Simulation summary

formula  space group  case  functional  result
Ir3InAl2  P4/mmm  (110) surface, 8.4 Å film  HSE06  workfunction 4.92 eV
U2W  I4/mmm, tetragonal  (100) face, 8.5 Å slab  r²SCAN  mean nearest-neighbour (NN) spacing 2.716 Å; distance between the top and bottom atomic planes of the slab 6.550 Å; shortest interatomic distance 2.608 Å